With DFT-HSE06, we obtain for PbCdSeTe (space group P-4m2, tetragonal) (on the lattice of HgCdSeTe) a calculated electronic band gap of 0.90 eV.
With DSH, we obtain for rhombohedral KNbO3 (space group R3m, rhombohedral) a calculated electronic band gap of 4.94 eV.
With WC, we obtain for Ba2CaCu2Tl2O8 (space group I4/mmm) (at 16 GPa) a calculated electronic band gap of 0.00 eV.
With r2SCAN+rVV10, we obtain for SrCaCo4As4 (space group I422) a calculated electronic band gap of 0.00 eV.